First-principles data

Task: estimate the r2SCAN molecular dynamics result for the recoil ejection of N from the surface of (10-10) face of β-Si<sub>3</sub>N<sub>4</sub> with 4.5 × 10¹⁴ NH<sub>2</sub>/cm² and 4.5 × 10¹⁴ NH/cm² (PKA: N with 3 N–Si bonds to the surface, depth from topmost atom: 2.70 Å, E<sub>PKA</sub> = 17.59 eV, direction: outward normal, cell: 1.32 nm², temperature: 0 K, one trajectory).
Answer: vertical rise Δz of N at 47.71 fs 3.51 Å, vertical rise Δz of N at 59.71 fs 4.04 Å and vertical rise Δz of N at 71.71 fs 4.56 Å